Simulation summary

With r2SCAN meta-GGA, we obtain for NbNiCu2 [P4mm] a density of 9.034 g/cm³, a mean distance to the nearest neighbour of 2.501 Å, a lattice constant a of 2.753 Å, a lattice constant c of 6.761 Å and a mean distance from the Nb site to its 12 nearest neighbours of 2.723 Å.

With r²SCAN+rVV10, we obtain for manganese ditelluride [#194] (remark: not the ground state) a density of 6.447 g/cm³, a mean distance to the nearest neighbour of 2.745 Å, a lattice constant a of 3.846 Å and a mean distance from the Mn site to its 6 nearest neighbours of 2.745 Å. In experiments on MnTe2 (Pa-3), the density is 6.15 g/cm³ (from lattice constant).

Calculations on Sn4ZrS9Te [#156] with r²SCAN+D3(BJ) yield a density of 4.571 g/cm³, a mean distance to the nearest neighbour of 2.598 Å, a lattice constant a of 3.698 Å and a mean distance from the Sn site to its first shell of neighbours of 2.581 Å.

With r2SCAN meta-GGA, we obtain for Ba2Cd3AuGe4 [#21] a density of 7.499 g/cm³, a mean distance to the nearest neighbour of 2.831 Å, a lattice constant a of 6.602 Å, a lattice constant b of 11.19 Å, a lattice constant c of 6.593 Å and a mean distance from the Au site to its 4 nearest neighbours of 2.744 Å.

With r2SCAN meta-GGA, we obtain for Ba2In2O5 [P4/mmm] a density of 6.529 g/cm³, a mean distance to the nearest neighbour of 2.274 Å, a lattice constant a of 4.217 Å, a lattice constant c of 8.357 Å and a mean distance from the In site to its 5 nearest neighbours of 2.118 Å.

With r²SCAN+D3(BJ), we obtain for Bi4Se4ICl3 [#8] a density of 6.107 g/cm³, a mean distance to the nearest neighbour of 2.890 Å, a lattice constant a of 26.53 Å, a lattice constant b of 4.133 Å, a lattice constant c of 7.130 Å and a β of the conventional cell of 105.6 °.

Calculations on Na2TlInI4 [#10] with r2SCAN meta-GGA yield a density of 4.704 g/cm³, a mean distance to the nearest neighbour of 3.319 Å, a lattice constant a of 8.164 Å, a lattice constant b of 4.715 Å, a lattice constant c of 8.454 Å and a β of the conventional cell of 108.8 °.

Calculations on NbTi4Mo [#156] with r2SCAN meta-GGA yield a density of 6.299 g/cm³, a mean distance to the nearest neighbour of 2.718 Å, a lattice constant a of 4.504 Å, a lattice constant c of 5.707 Å and a mean distance from the Ti site to its 8 nearest neighbours of 2.807 Å.

Calculations on BaAu2SiSe2Te2 [#5] with HSE06 hybrid DFT yield a density of 6.461 g/cm³, a mean distance to the nearest neighbour of 2.548 Å, a lattice constant a of 10.84 Å, a lattice constant b of 8.560 Å, a lattice constant c of 6.857 Å and a β of the conventional cell of 128.2 °.

Calculations on Ac4AsPH4Br2 [#12] with r2SCAN meta-GGA yield a density of 7.131 g/cm³, a mean distance to the nearest neighbour of 2.727 Å, a lattice constant a of 18.58 Å, a lattice constant b of 4.314 Å, a lattice constant c of 7.474 Å and a β of the conventional cell of 113.7 °.

With r2SCAN meta-GGA, we obtain for cubic perovskite strontium ferrate(IV) [#221] ((110)-plane biaxial strain: +1.5%) a density of 5.551 g/cm³, a mean distance to the nearest neighbour of 2.077 Å, a shortest distance from O to its first shell of neighbours of 1.920 Å, a longest distance from O to its first shell of neighbours of 1.942 Å and a strain normal to the (110) plane of -0.867 %. Measurements on unstrained SrFeO3 (perovskite, Pm-3m) find a density of 5.488 g/cm³ (from unit-cell volume).

Calculations on CsLiAg2Br4 [#23] with HSE06 hybrid DFT yield a density of 4.089 g/cm³, a mean distance to the nearest neighbour of 2.670 Å, a lattice constant a of 7.137 Å, a lattice constant b of 8.304 Å, a lattice constant c of 9.252 Å and a mean distance from Ag to its 3 nearest neighbours of 2.703 Å.

Calculations on LaFe2Al [R-3m] with r2SCAN meta-GGA yield a density of 5.806 g/cm³, a mean distance to the nearest neighbour of 2.569 Å, a lattice constant a of 4.295 Å, a lattice constant c of 14.91 Å and a mean distance from the Fe site to its 10 nearest neighbours of 2.785 Å.

Calculations on BaCaScNbO6 [F-43m] with r2SCAN meta-GGA yield a density of 5.087 g/cm³, a mean distance to the nearest neighbour of 2.171 Å, a lattice constant a of 8.128 Å, a mean distance from Ba to its 12 nearest neighbours of 2.874 Å and a mean distance from Ca to its 12 nearest neighbours of 2.874 Å.

Calculations on rubidium hexabromotitanate(IV) [#87] with DFT (PBEsol) yield a density of 4.119 g/cm³, a mean distance to the nearest neighbour of 2.757 Å, a lattice constant a of 7.352 Å, a lattice constant c of 10.41 Å and a mean distance from the Ti site to its 6 nearest neighbours of 2.502 Å.

With DFT (PBEsol), we obtain for ScAlN2 [#166] a density of 4.252 g/cm³, a mean distance to the nearest neighbour of 2.121 Å, a lattice constant a of 3.024 Å, a lattice constant c of 29.56 Å and a mean distance from the Al site to its 6 nearest neighbours of 2.087 Å.

With r²SCAN+rVV10, we obtain for Ge3SnC4 [#187] a density of 4.801 g/cm³, a mean distance to the nearest neighbour of 1.920 Å, a lattice constant a of 3.325 Å and a mean distance from the Sn site to its 3 nearest neighbours of 1.920 Å.

With r2SCAN meta-GGA, we obtain for In3Al2As3P2 [R3m] a density of 4.532 g/cm³, a mean distance to the nearest neighbour of 2.496 Å, a lattice constant a of 4.136 Å, a lattice constant c of 50.84 Å and a mean distance from the P site to its 4 nearest neighbours of 2.501 Å.

Calculations on Gd3ScO [#221] ((001)-plane biaxial strain: +1.2%) with DFT (PBEsol) (remark: not the ground state) yield a density of 7.764 g/cm³, a mean distance to the nearest neighbour of 2.615 Å, a shortest distance from Gd to its first shell of neighbours of 2.387 Å, a longest distance from Gd to its first shell of neighbours of 2.442 Å and a strain normal to the (001) plane of -1.076 %.

Calculations on trivanadium silicide [#221] with r2SCAN meta-GGA yield a density of 5.779 g/cm³, a mean distance to the nearest neighbour of 2.639 Å, a lattice constant a of 3.732 Å and a mean distance from the V site to its 12 nearest neighbours of 2.639 Å. In the lab, V3Si (A15, Pm-3n) shows a density of 5.69 g/cm³ (X-ray density, fast-neutron irradiated, 22.2e18 cm-2, from lattice parameter).

Calculations on GaP [P63/mmc] with r2SCAN meta-GGA yield a density of 4.944 g/cm³, a mean distance to the nearest neighbour of 2.567 Å, a lattice constant a of 3.595 Å, a lattice constant c of 6.042 Å and a shortest distance from Ga to another atom of 2.567 Å. Experiment gives GaP (cubic -43m, F-43m) a density of 4130 kg/m³, or 4.13 g/cm³.

Calculations on BaSrAg4S4 [#12] with HSE06 hybrid DFT yield a density of 5.575 g/cm³, a mean distance to the nearest neighbour of 2.734 Å, a lattice constant a of 16.11 Å, a lattice constant b of 4.352 Å, a lattice constant c of 7.542 Å and a β of the conventional cell of 117.9 °.

Calculations on AgBSeS [#9] with r2SCAN meta-GGA yield a density of 4.498 g/cm³, a mean distance to the nearest neighbour of 2.082 Å, a lattice constant a of 7.780 Å, a lattice constant b of 9.256 Å, a lattice constant c of 5.351 Å and a β of the conventional cell of 118.3 °.

Calculations on Hf4SnPN2 [P-6m2] with r2SCAN meta-GGA yield a density of 11.84 g/cm³, a mean distance to the nearest neighbour of 2.406 Å, a lattice constant a of 3.324 Å, a lattice constant c of 13.07 Å and a mean distance from the Hf site to its 3 nearest neighbours of 2.273 Å.

Calculations on LiNi4Sb [#216] with r2SCAN meta-GGA yield a density of 7.962 g/cm³, a mean distance to the nearest neighbour of 2.511 Å, a lattice constant a of 6.718 Å and a mean distance from the Li site to its 16 nearest neighbours of 2.816 Å.

Calculations on hafnium dioxide [#205] with r2SCAN meta-GGA yield a density of 10.18 g/cm³. Experiment gives HfO2 (tetragonal, P42/nmc) a density of 10 g/cm³ (high-temperature form).

Calculations on KHO [#4] with DFT (PBEsol) yield a density of 2.355 g/cm³, a mean distance to the nearest neighbour of 1.548 Å and a mean distance from K to its 11 nearest neighbours of 2.806 Å. Experimentally, KHO (α, P21/m) has a density of 2.12 g/cm³ (298 K).

Calculations on LaInSiGe [#156] with r2SCAN meta-GGA yield a density of 6.017 g/cm³, a mean distance to the nearest neighbour of 2.764 Å, a lattice constant a of 4.384 Å, a lattice constant c of 11.75 Å, a mean distance from Si to its 3 nearest neighbours of 2.594 Å and a mean distance from Ge to its 3 nearest neighbours of 2.612 Å.

Calculations on Hg2CdSeTe2 [#8] with r2SCAN meta-GGA yield a density of 7.042 g/cm³, a mean distance to the nearest neighbour of 2.727 Å, a lattice constant a of 15.10 Å, a lattice constant b of 4.562 Å, a lattice constant c of 6.411 Å and a β of the conventional cell of 115.1 °.

With r2SCAN meta-GGA, we obtain for LaAgZnAl2 [#119] a density of 5.833 g/cm³, a mean distance to the nearest neighbour of 2.753 Å, a lattice constant a of 4.426 Å, a lattice constant c of 10.64 Å and a mean distance from the Ag site to its 4 nearest neighbours of 2.601 Å.

Calculations on MoNiGa [#107] with r2SCAN meta-GGA yield a density of 9.413 g/cm³, a mean distance to the nearest neighbour of 2.512 Å, a lattice constant a of 2.771 Å, a lattice constant c of 10.31 Å and a mean distance from the Mo site to its 14 nearest neighbours of 2.798 Å.

With r2SCAN meta-GGA, we obtain for Hf2Ti2C [#164] a density of 9.045 g/cm³, a mean distance to the nearest neighbour of 2.483 Å, a lattice constant a of 3.169 Å, a lattice constant c of 9.809 Å and a mean distance from the C site to its 6 nearest neighbours of 2.250 Å.